First-principles data

Q: What does vdW-DF give for MnFeNi (space group Cm) (remark: doubtful: it includes the strain energy of another functional's geometry)?
A: The formation energy is 0.1 eV/atom.

Q: What does MS2 give for CoIrGeSi (space group Pmm2) (remark: doubtful: it includes the strain energy of another functional's geometry)?
A: The formation energy is -0.2 eV/atom.

Q: What does revPBE+D3 give for Mg3ZnO4 (space group Pm-3m) (remark: doubtful: it includes the strain energy of another functional's geometry)?
A: The formation energy is -2.3 eV/atom.

Q: What does PBEsol give for ScBi2FeO6 (space group R3)?
A: The formation energy is -1.8 eV/atom.

Q: What does MACE-MPA-0 (machine-learned potential) give for Hf3Zr2O10 (space group I4/mmm)?
A: The formation energy is -3.6 eV/atom.

Task: estimate the PBE result for LaCdGe (space group P-6m2).
Answer: formation energy -0.6 eV/atom

Q: What does PET-OMat-S (machine-learned potential) give for WAl3 (space group I4/mmm)?
A: The formation energy is -0.1 eV/atom.

Task: estimate the RPBE result for NiCuSn2 (space group Pnnm).
Answer: formation energy -0.1 eV/atom

Task: estimate the LDA result for SnSiO4 (space group C2).
Answer: formation energy -2.3 eV/atom

Measurements on ZrTiO4 (Pbcn) find a formation enthalpy of -2024.1 kJ/mol (298 K).
Task: estimate the PBEsol result for zirconium titanate (space group P-4m2).
Answer: formation energy -3.2 eV/atom

Task: estimate the PBE result for LiBiTi2O6 (space group P4/mmm).
Answer: formation energy -2.3 eV/atom

Q: What does PBE+D3 give for In2GeSiO7 (space group Cm) (remark: doubtful: it includes the strain energy of another functional's geometry)?
A: The formation energy is -1.9 eV/atom.

Q: What does PBE+D3(BJ) give for Ti2ZrS6 (space group P-3m1)?
A: The formation energy is -1.5 eV/atom.

Q: What does r²SCAN+D3(BJ)-ATM give for AlBNP (space group P-6m2)?
A: The formation energy is -0.6 eV/atom.

Q: What does PET-OMat-S (machine-learned potential) give for HfZr2In (space group Fm-3m)?
A: The formation energy is 0.0 eV/atom.

Task: estimate the PBE+D3(BJ) result for AlB3N4 (space group P-6m2) (remark: doubtful).
Answer: formation energy -0.6 eV/atom